Computed values

Ru₂LaAs₂ in I4/mmm, tetragonal was studied in WC+SOC, where its N(E) within ~0.2 eV of E_F equals 0.544 states/eV per atom.